Simulation summary

Task: estimate the DFT (LDA) result for In4Te3S in Fmm2, no. 42.
Answer: calculated E_gap 0.00 eV

Q: What does DFT-PBEsol give for the (010) surface of Cd4ZnS4Se in Imm2 (4.1 Å film)?
A: The E_surf is 0.35 J m⁻².

Q: What does r²SCAN+rVV10 give for the (110) face of NiMnN2 in I-42d, no. 122 (film 9.0 angstroms in thickness)?
A: The E_surf is 1.76 J m⁻².

Q: What does DFT (r2SCAN) give for a neutral Pd vacancy (site 1 of 3) in Pd5Sn in Cmmm (36-atom cell)?
A: The average outward relaxation of the first-neighbor shell around the defect is -0.048 Å and the max. displacement of host atoms is 0.077 Å.

Task: estimate the PET-OMat-S (machine-learned potential) result for Y2La4PSb5 in P-1, no. 2.
Answer: mean atomic volume 32.0 A^3/atom

Task: estimate the hybrid DFT (HSE06) result for a neutral Pt self-interstitial (Pt_i) in Bi5PtSr8 in I-4, no. 82 (calculated in a cell of 28 atoms).
Answer: DOS within ~0.4 eV of E_F 0.144 states/eV per atom

Q: What does DFT-PBEsol give for a neutral Mg-on-Ag antisite (site 4 of 5) in Mg3Ag12Al in P4/mmm (32-atom cell)?
A: The DOS within ~0.4 eV of E_F is 0.312 states/eV per atom.

Q: What does HSEsol+SOC give for the (100) face of CdFrP in P4/nmm, no. 129 (film 20.2 angstroms in thickness)?
A: The calculated minimum vertical band gap is 0.657 eV.

Task: estimate the DFT (LDA) result for Li substituting for Cu (site 2 of 3) in AuCu2Sn in Amm2 (25% Li).
Answer: DOS within ~0.4 eV of E_F 0.273 states/eV per atom

Task: estimate the DFT (r2SCAN) result for the (11-20) face of Y2CF2 in P-3m1, no. 164 (film 5.4 angstroms in thickness).
Answer: E_vac − E_CBM 2.25 eV

Task: estimate the B1WC result for SnGeSi in I-4m2, no. 119.
Answer: calculated widest gap in the density of states around E_F 0.885 eV and calculated E_gap (HOMO-LUMO) 0.885 eV

Q: What does r²SCAN+D3(BJ)-ATM give for a freestanding sheet of V2CuF12 in P-1, no. 2 (2L)?
A: The maximum local spin moment is 0.796 μ_B.